PBEsol predicts that Th2Ag (I4/mcm) has a lowest zone-centre optic mode frequency (negative when imaginary) of 58.66 cm-1.
LDA gives L10 NiCu (P4/mmm, #123) (+4.5% biaxial strain in the (100) plane, other dimensions held) a lowest zone-centre optic mode frequency (negative when imaginary) of 162.7 cm-1.
PBEsol predicts that CrMoO6 (P4mm, #99) (remark: doubtful: it relaxed to a cell whose proportions differ from the given one's by over 8%) has a lowest zone-centre optic mode frequency (negative when imaginary) of -436.1 cm-1.
MACE-MPA-0 (machine-learned potential) predicts that Al2NP (P3m1, #156) (-0.75% biaxial strain in the (10-10) plane) has a lowest zone-centre optic mode frequency (negative when imaginary) of 161.4 cm-1.
PET-OMAD-S (machine-learned potential) gives Li4PdCdPb2 (R3m, #160) a lowest zone-centre optic mode frequency (negative when imaginary) of 35.64 cm-1.
RPBE gives CuZnO2 (P3m1, #156) a lowest zone-centre optic mode frequency (negative when imaginary) of 81.37 cm-1.
MACE-MPA-0 (machine-learned potential) predicts that Hf4CrN5 (I4/m, #87) has a lowest zone-centre optic mode frequency (negative when imaginary) of 89.81 cm-1.
MACE-MPA-0+D3(BJ) (machine-learned potential) gives InAlO3 (C2/m, #12) a lowest zone-centre optic mode frequency (negative when imaginary) of 74.39 cm-1.
PET-OMat-S (machine-learned potential) gives a two-dimensional structure of SbTe2 a lowest zone-centre optic mode frequency (negative when imaginary) of 92.46 cm-1.
MACE-MPA-0 (machine-learned potential) predicts that TaWMoN3 (P-6) has a lowest zone-centre optic mode frequency (negative when imaginary) of 36.09 cm-1.
MACE-MPA-0 (machine-learned potential) predicts that TaV3C4 (P-6m2, #187) has a lowest zone-centre optic mode frequency (negative when imaginary) of 111.4 cm-1.
revPBE+D3(BJ) predicts that InS (C2/m, #12) (+1% biaxial strain in the (001) plane, other dimensions held) has a lowest zone-centre optic mode frequency (negative when imaginary) of 51.55 cm-1.
PBEsol predicts that WZ InP (+1.5% uniaxial strain along [0001]) has a lowest zone-centre optic mode frequency (negative when imaginary) of 51.87 cm-1.
r²SCAN gives Sr2PdO3 (Immm, #71) (+1% uniaxial strain along [001]) a lowest zone-centre optic mode frequency (negative when imaginary) of -107.5 cm-1.
PBE gives LuGa2AlO6 (R3, #146) a lowest zone-centre optic mode frequency (negative when imaginary) of 134.4 cm-1, a mean clamped-ion dielectric constant of 4.127, a long-wavelength index of refraction (isotropic average) of 2.031 and a refractive index difference n_e − n_o of -0.032.
PBEsol gives Al2O3 (Cmc21, #36) a lowest zone-centre optic mode frequency (negative when imaginary) of 153.1 cm-1 and a mean clamped-ion dielectric constant of 2.580. When Al2O3 (R-3c) is measured, the electronic permittivity is 3.1 (single crystal, 300 K).
PBEsol predicts that Pt3NiAl4 (R3) (-0.5% biaxial strain in the (0001) plane) has a lowest zone-centre optic mode frequency (negative when imaginary) of 102.0 cm-1.
SevenNet-0+D3(BJ) (machine-learned potential) gives Hf2ZrS6 (R-3, #148) (+1% biaxial strain in the (0001) plane) a lowest zone-centre optic mode frequency (negative when imaginary) of 62.66 cm-1.
PET-OMat-S (machine-learned potential) gives MnSnTi2O6 (R3, #146) a lowest zone-centre optic mode frequency (negative when imaginary) of 86.93 cm-1.
PBE predicts that Sn2Ge3Si3 (P3m1) has a lowest zone-centre optic mode frequency (negative when imaginary) of 39.60 cm-1.
PBE predicts that trigonal Se (P3221, #154) has a lowest zone-centre optic mode frequency (negative when imaginary) of 91.33 cm-1.
PBE+D3(BJ) gives MoSeTe (P-6m2) a lowest zone-centre optic mode frequency (negative when imaginary) of 31.63 cm-1.
PBEsol predicts that Y2Sc5GaN8 (P4/mmm, #123) (-1% biaxial strain in the (001) plane) has a lowest zone-centre optic mode frequency (negative when imaginary) of -121.4 cm-1.
LDA predicts that PbTiO3 (P4mm, #99) (+2.4% biaxial strain in the (001) plane) has a lowest zone-centre optic mode frequency (negative when imaginary) of -95.94 cm-1.